compound & symmetry & case & theory & remark & result \\
\hline
amorphous oxide of Ga and Zn in the atomic ratio 2:1 & - & Ga atom (with a share of the trapped electrons; neighbours O at 1.91, 1.93 and 1.94 Å; nearest metal Ga at 2.65 Å; 1.49 Å from the defect) at an O vacancy (charge 0; the missing O was bonded to 2 Ga and 1 Zn; nearest metals Ga at 1.4 Å, Ga at 1.5 Å, Zn at 2.1 Å, Zn at 3.1 Å and Ga at 3.1 Å) & HSE06 ΔSCF on r2SCAN geometries & not checked against measurements; a learned potential made the glass & ΔBE(Ga 2p) relative to the Ga mean in the defect-free film -0.05 eV \\
InGaZnO$_4$ with an amorphous structure & - & metal with a share of the trapped electrons at an O vacancy holding one H (charge -1; with two electrons trapped on metals) & HSE06 ΔSCF on r2SCAN geometries & not checked against measurements; a learned potential made the glass; without the cell's charged background, about 0.2 eV higher per unit of positive charge; some sites may ionize in a larger cell; some sites aren't minima in HSE06; some sites include a lasting rearrangement of the glass; most sites are probably less stable than at charge +1 & mean shift in Ga 2p core-electron binding energy (ΔCEBE) across 36 sites where the atom is gallium, measured from that element's average in the defect-free film -0.63 eV; minimum Ga 2p core-level binding-energy shift over 36 Ga sites (relative to the Ga mean in the defect-free film) -1.24 eV; E$_b$(Ga 2p, highest of 36 Ga sites) − E$_b$(Ga 2p, defect-free film mean) -0.04 eV \\
amorphous oxide of In and Ga in the atomic ratio 1:1 & - & Ga atom (with a share of the trapped electrons; neighbours O at 1.85 and 1.88 Å; H at 1.60 Å; nearest metal In at 2.57 Å; 1.27 Å from the defect) at an O vacancy with one H 2.4 Å away (charge -1; as H on metal; the missing O was bonded to 1 In and 2 Ga; the metals nearest to the vacant site are Ga at 1.3 Å, In at 1.9 Å, Ga at 2.2 Å, Ga at 3.6 Å and In at 3.6 Å) & HSE06 ΔSCF on r2SCAN geometries & not checked against measurements; a learned potential made the glass; metals trap two of the electrons, and in HSE06 such forms are almost never as stable as charge +1; without the cell's charged background, about 0.2 eV higher per unit of positive charge & ΔBE(Ga 2p) relative to the Ga mean in the defect-free film -0.74 eV \\
amorphous In-Ga-Zn oxide (In:Ga:Zn = 2:3:1) & - & Ga atom (neighbours O at 1.87, 1.96, 1.97, 1.98 and 2.05 Å; nearest metal In at 3.04 Å; 3.98 Å from the defect) at an O vacancy (charge +2; the missing O was bonded to 4 In; nearest metals In at 2.0 Å, In at 2.3 Å, In at 2.3 Å, In at 2.4 Å and Ga at 3.8 Å) & LAK ΔSCF on r2SCAN geometries & not checked against measurements; a learned potential made the glass; includes a lasting rearrangement of the glass; without the cell's charged background, about 0.2 eV higher per unit of positive charge & ΔBE(Ga 2p) relative to the Ga mean in the defect-free film 0.41 eV \\
Ga$_2$O$_3$ with an amorphous structure & - & Ga atom (neighbours O at 1.84, 1.85, 1.90 and 1.92 Å; nearest metal Ga at 2.95 Å; 1.72 Å from the defect) at an O vacancy (charge +2; the missing O was bonded to 3 Ga; nearest metals Ga at 1.7 Å, Ga at 2.1 Å, Ga at 2.8 Å, Ga at 3.1 Å and Ga at 3.6 Å) & r2SCAN ΔSCF & not checked against measurements; a learned potential made the glass; includes a lasting rearrangement of the glass; without the cell's charged background, about 0.2 eV higher per unit of positive charge & ΔBE(Ga 2p) relative to the Ga mean in the defect-free film 1.25 eV \\
amorphous oxide of In and Ga in the atomic ratio 1:2 & - & Ga atom (neighbours O at 1.81, 1.95 and 1.96 Å; H at 1.51 Å; nearest metal Ga at 2.79 Å; 1.51 Å from the defect) at an O vacancy with one H 3.4 Å away (charge +1; as H on metal; the missing O was bonded to 1 In and 3 Ga; the metals nearest to the vacant site are Ga at 1.8 Å, Ga at 2.0 Å, Ga at 2.2 Å, In at 2.7 Å and Ga at 3.3 Å) & LAK ΔSCF on r2SCAN geometries & not checked against measurements; a learned potential made the glass; without the cell's charged background, about 0.2 eV higher per unit of positive charge & ΔBE(Ga 2p) relative to the Ga mean in the defect-free film -0.44 eV \\
amorphous oxide of In and Ga in the atomic ratio 1:5 & - & Ga atom (neighbours O at 1.79, 1.79, 1.87 and 1.94 Å; nearest metal Ga at 2.69 Å; 2.29 Å from the defect) at interstitial H (charge +1; as a hydroxyl; nearest metals Ga at 2.3 Å, Ga at 2.5 Å, In at 2.5 Å, Ga at 2.6 Å and Ga at 3.0 Å) & r2SCAN ΔSCF & not checked against measurements; a learned potential made the glass; without the cell's charged background, about 0.2 eV higher per unit of positive charge & ΔBE(Ga 2p) relative to the Ga mean in the defect-free film -0.05 eV \\
In-Ga-Zn oxide (amorphous, 1:3:2 metal atomic ratio) & - & nearest metal to an H on metal at an O vacancy holding one H (charge +1) & r2SCAN ΔSCF & not checked against measurements; a learned potential made the glass; without the cell's charged background, about 0.2 eV higher per unit of positive charge; some sites include a lasting rearrangement of the glass & mean shift in Ga 2p core-electron binding energy (ΔCEBE) across 18 sites where the atom is gallium, measured from that element's average in the defect-free film 0.34 eV; minimum Ga 2p core-level binding-energy shift over 18 Ga sites (relative to the Ga mean in the defect-free film) -0.02 eV; E$_b$(Ga 2p, highest of 18 Ga sites) − E$_b$(Ga 2p, defect-free film mean) 0.75 eV; relative Ga 2p binding energy (Ga mean in the defect-free film set to zero), mean across the 14 sites with 3 O + 1 H coordination 0.34 eV \\
GaAs (gallium monoarsenide) & - & V$_\text{As}$–Mg$_\text{Ga}$ center, charge 0, atom: Ga with 3 As at 2.53 to 2.54 Å and 1 Mg at 3.15 Å, 2.0 Å from the defect & PBEsol ΔSCF on r2SCAN geometries & such values missed their lab check, which had only other elements; one k-point can split like atoms by about 0.3 eV & change in gallium 2p binding energy from its perfect-crystal value -0.26 eV \\
amorphous In-Ga-Zn oxide (In:Ga:Zn = 1:4:1) & - & Ga atom (neighbours O at 1.77, 1.87 and 1.90 Å; H at 1.74 Å; nearest metal Ga at 3.15 Å; 1.74 Å from the defect) at an O vacancy holding one H (charge +1; as H on metal; the missing O was bonded to 1 In and 2 Ga; nearest metals Ga at 1.8 Å, Ga at 1.9 Å, In at 2.4 Å, Ga at 3.2 Å and Ga at 3.5 Å) & r2SCAN ΔSCF & not checked against measurements; a learned potential made the glass; without the cell's charged background, about 0.2 eV higher per unit of positive charge & ΔBE(Ga 2p) relative to the Ga mean in the defect-free film 0.37 eV \\
amorphous Ga-Zn oxide (Ga:Zn = 5:1) & - & Ga atom (neighbours O at 1.84, 1.86 and 1.89 Å; H at 1.58 Å; nearest metal Ga at 2.77 Å; 1.58 Å from the defect) at an O vacancy with one H 2.4 Å away (charge -1; as H on metal; the missing O was bonded to 2 Ga and 1 Zn; the metals nearest to the vacant site are Ga at 1.5 Å, Zn at 1.7 Å, Ga at 2.1 Å, Ga at 2.6 Å and Ga at 2.9 Å) & r2SCAN ΔSCF & not checked against measurements; a learned potential made the glass; metals trap two of the electrons; without the cell's charged background, about 0.2 eV higher per unit of positive charge & ΔBE(Ga 2p) relative to the Ga mean in the defect-free film -0.54 eV \\
In-Ga-Zn oxide (amorphous, 2:1:3 metal atomic ratio) & - & Ga atom (neighbours O at 1.82, 1.83, 1.84 and 1.87 Å; nearest metal Zn at 2.96 Å), defect-free, melt-quenched sample 5 & r2SCAN ΔSCF & not checked against measurements; a learned potential made the glass & ΔBE(Ga 2p) relative to the Ga mean in the defect-free film -0.03 eV \\
amorphous Ga-Zn oxide (Ga:Zn = 1:2) & - & Ga atom (neighbours O at 1.75, 1.78 and 1.80 Å; nearest metal Zn at 3.12 Å; 2.46 Å from the defect) at an O vacancy (charge +2; the missing O was bonded to 1 Ga and 2 Zn; nearest metals Zn at 2.1 Å, Zn at 2.1 Å, Ga at 2.5 Å, Zn at 2.9 Å and Zn at 3.3 Å) & LAK ΔSCF on r2SCAN geometries & not checked against measurements; a learned potential made the glass; includes a lasting rearrangement of the glass; without the cell's charged background, about 0.2 eV higher per unit of positive charge & ΔBE(Ga 2p) relative to the Ga mean in the defect-free film 0.90 eV \\
pseudomorphic Al0.25Ga0.75N on GaN(0001) & - & Ga atom (bonded to 4 N at 1.95 to 1.96 Å; 3.4 Å from the defect's centre; 4.2 Å into the Al0.25Ga0.75N from the interface at the Ga face (0001) of GaN) (the higher in binding energy of 2 such) at interstitial H (charge +1; 5.3 Å into the Al0.25Ga0.75N from the interface at the Ga face (0001) of GaN) in a stack & HSE06 ΔSCF & atoms' shifts narrowly missed their lab check; one small model of the interface; the alloy is an ordered stand-in & Ga 2p BE shift vs. the same atom without the defect 0.32 eV \\
α-aluminum(III) oxide & - & N$_\text{O}$–Ga$_\text{Al}$ center, charge +3, atom: Ga with 5 O at 1.82 to 2.12 Å, part of the defect & HSE06 ΔSCF on r2SCAN geometries & such values missed their lab check, which had only other elements & Ga 2p XPS chemical shift vs. Ga on the Al site (q = 0) 1.45 eV \\
monoclinic ZrO2 & P21/c & Ga on Zr's site next to Y on Zr's site, charge -2, atom: Ga with 6 O at 1.91 to 2.18 Å, part of the defect & HSE06 ΔSCF on r2SCAN geometries & such values missed their lab check, which had only other elements & Ga 2p XPS chemical shift vs. Ga on the Zr site (q = -1) -0.28 eV \\
amorphous oxide of Ga and Zn in the atomic ratio 1:5 & - & Ga atom (neighbours O at 1.81, 1.82 and 1.85 Å; H at 1.64 Å; nearest metal Zn at 2.90 Å; 1.64 Å from the defect) at an O vacancy holding two H (charge 0; as two H on metals; the missing O was bonded to 1 Ga and 3 Zn; nearest metals Ga at 1.6 Å, Zn at 2.1 Å, Zn at 2.2 Å, Zn at 3.0 Å and Zn at 3.5 Å) & HSE06 ΔSCF on r2SCAN geometries & not checked against measurements; a learned potential made the glass; includes a lasting rearrangement of the glass & ΔBE(Ga 2p) relative to the Ga mean in the defect-free film -0.05 eV \\
In-Ga-Zn oxide (amorphous, 2:1:2 metal atomic ratio) & - & Ga atom (neighbours O at 1.86, 1.88, 1.90, 1.98 and 2.33 Å; nearest metal Zn at 2.85 Å), defect-free, melt-quenched sample 5 & LAK ΔSCF on r2SCAN geometries & not checked against measurements; a learned potential made the glass & ΔBE(Ga 2p) relative to the Ga mean in the defect-free film -0.13 eV \\
In-Ga-Zn oxide (amorphous, 1:2:1 metal atomic ratio) & - & Ga atom (with a share of the trapped electrons; neighbours O at 1.92, 1.92 and 1.99 Å; nearest metal Zn at 2.44 Å; 1.73 Å from the defect) at an O vacancy holding one H (charge -1; as H on metal; the missing O was bonded to 2 In and 1 Ga; nearest metals Zn at 1.6 Å, Ga at 1.7 Å, In at 2.3 Å, In at 2.5 Å and In at 3.7 Å) & HSE06 ΔSCF on r2SCAN geometries & not checked against measurements; a learned potential made the glass; metals trap two of the electrons, and in HSE06 such forms are almost never as stable as charge +1; without the cell's charged background, about 0.2 eV higher per unit of positive charge & ΔBE(Ga 2p) relative to the Ga mean in the defect-free film -0.75 eV \\
amorphous oxide of In and Ga in the atomic ratio 2:1 & - & Ga atom (neighbours O at 1.84, 1.88, 1.98 and 2.04 Å; H at 1.77 Å; nearest metal In at 3.30 Å; 1.77 Å from the defect) at an O vacancy holding one H (charge +1; as H on metal; the missing O was bonded to 1 In and 2 Ga; nearest metals Ga at 1.8 Å, Ga at 2.0 Å, In at 2.6 Å, In at 3.3 Å and In at 3.3 Å) & r2SCAN ΔSCF & not checked against measurements; a learned potential made the glass; without the cell's charged background, about 0.2 eV higher per unit of positive charge & ΔBE(Ga 2p) relative to the Ga mean in the defect-free film 0.32 eV \\
In-Ga-Zn oxide (amorphous, 2:1:1 metal atomic ratio) & - & Ga atom (neighbours O at 1.82, 1.83 and 1.93 Å; H at 1.57 Å; nearest metal In at 3.13 Å; 1.57 Å from the defect) at an O vacancy holding one H (charge -1; as H on metal; the missing O was bonded to 1 In and 2 Ga; nearest metals Ga at 1.9 Å, Ga at 2.0 Å, In at 2.3 Å, In at 3.0 Å and Zn at 3.5 Å) & HSE06 ΔSCF on r2SCAN geometries & not checked against measurements; a learned potential made the glass; it may ionize in a larger cell; metals trap two of the electrons, and in HSE06 such forms are almost never as stable as charge +1; without the cell's charged background, about 0.2 eV higher per unit of positive charge & ΔBE(Ga 2p) relative to the Ga mean in the defect-free film -0.26 eV \\
In-Ga-Zn oxide (amorphous, 3:1:2 metal atomic ratio) & - & metal atom (of those within 4 Å) whose 1s level changes most at interstitial H (charge +1) & r2SCAN ΔSCF & not checked against measurements; a learned potential made the glass; without the cell's charged background, about 0.2 eV higher per unit of positive charge; some sites aren't minima in HSE06; some sites include a lasting rearrangement of the glass & mean shift in Ga 2p core-electron binding energy (ΔCEBE) across 7 sites where the atom is gallium, measured from that element's average in the defect-free film -0.01 eV; minimum Ga 2p core-level binding-energy shift over 7 Ga sites (relative to the Ga mean in the defect-free film) -0.48 eV; E$_b$(Ga 2p, highest of 7 Ga sites) − E$_b$(Ga 2p, defect-free film mean) 0.56 eV; avg. ΔBE(Ga 2p) (4 sites bonded to 4 O, vs. mean Ga BE of the defect-free film) 0.01 eV; avg. ΔBE(Ga 2p) (3 sites bonded to 5 O, vs. mean Ga BE of the defect-free film) -0.04 eV; mean shift in In 3d core-electron binding energy (ΔCEBE) across 11 sites where the atom is indium, measured from that element's average in the defect-free film 0.14 eV \\
Si$_3$N$_4$/Al$_{0.25}$Ga$_{0.75}$N (polar faces) & - & Ga atom (bonded to 4 N at 1.92 to 1.95 Å; 2.2 Å from the defect's centre; 6.0 Å into the Al0.25Ga0.75N from the interface at the metal face (0001) of Al0.25Ga0.75N) at interstitial H (charge +1; 3.9 Å into the Al0.25Ga0.75N from the interface at the metal face (0001) of Al0.25Ga0.75N) in a stack & r2SCAN ΔSCF on HSE06 geometries & atoms' shifts narrowly missed their lab check; one small model of the interface & Ga 2p BE shift vs. the same atom without the defect 0.44 eV \\
In-Ga-Zn oxide (amorphous, 4:1:1 metal atomic ratio) & - & Ga atom (neighbours O at 1.82, 1.85, 1.88 and 1.90 Å; nearest metal Zn at 2.90 Å; 2.59 Å from the defect) at interstitial H (charge +1; as a hydroxyl; nearest metals Ga at 2.6 Å, In at 2.6 Å, In at 2.8 Å, In at 3.0 Å and In at 3.3 Å) & LAK ΔSCF on r2SCAN geometries & not checked against measurements; a learned potential made the glass; the structure isn't a minimum in HSE06; includes a lasting rearrangement of the glass; without the cell's charged background, about 0.2 eV higher per unit of positive charge & ΔBE(Ga 2p) relative to the Ga mean in the defect-free film 0.37 eV \\
In-Ga-Zn oxide (amorphous, 1:3:6 metal atomic ratio) & - & Ga atom (neighbours O at 1.79, 1.84, 1.84 and 1.89 Å; nearest metal Ga at 3.00 Å; 3.64 Å from the defect) at an O vacancy (charge +2; the missing O was bonded to 1 Ga and 3 Zn; nearest metals Zn at 1.7 Å, Ga at 2.3 Å, Ga at 2.6 Å, Zn at 2.8 Å and Zn at 2.8 Å) & LAK ΔSCF on r2SCAN geometries & not checked against measurements; a learned potential made the glass; includes a lasting rearrangement of the glass; without the cell's charged background, about 0.2 eV higher per unit of positive charge & ΔBE(Ga 2p) relative to the Ga mean in the defect-free film -0.20 eV \\
Al$_2$O$_3$/Al$_{0.25}$Ga$_{0.75}$N(0001) interface & - & Ga atom (bonded to 1 O at 1.88 Å, 2 N at 1.91 Å and 1 F at 1.92 Å; bonded to the added F; 0.8 Å into the Al0.25Ga0.75N from the interface at the Ga face (0001) of Al0.25Ga0.75N) at an N vacancy with added F (charge 0; 0.6 Å into the Al0.25Ga0.75N from the interface at the Ga face (0001) of Al0.25Ga0.75N) in a stack & PBEsol ΔSCF on HSE06 geometries & atoms' shifts narrowly missed their lab check; one small model of the interface; the glass has partly ordered & ΔBE(Ga 2p) vs. the interior average of defect-free Al$_{0.25}$Ga$_{0.75}$N 1.00 eV; Ga 2p initial-state shift with respect to the average binding energy in the interior of the Al$_{0.25}$Ga$_{0.75}$N without the defect 0.71 eV; contribution of final-state effects to the gallium 2p XPS peak shift from the mean position inside the Al$_{0.25}$Ga$_{0.75}$N without the defect 0.29 eV \\
In-Ga-Zn oxide (amorphous, 1:1:2 metal atomic ratio) & - & Ga atom (with a share of the trapped electrons; neighbours O at 1.87, 1.93 and 2.00 Å; nearest metal In at 2.74 Å; 2.22 Å from the defect) at an O vacancy holding one H (charge -1; as H on metal; the missing O was bonded to 1 In, 1 Ga and 2 Zn; nearest metals In at 2.0 Å, Zn at 2.0 Å, Zn at 2.1 Å, Ga at 2.2 Å and Zn at 3.4 Å) & LAK ΔSCF on r2SCAN geometries & not checked against measurements; a learned potential made the glass; metals trap two of the electrons, and in HSE06 such forms are almost never as stable as charge +1; without the cell's charged background, about 0.2 eV higher per unit of positive charge & ΔBE(Ga 2p) relative to the Ga mean in the defect-free film -0.15 eV \\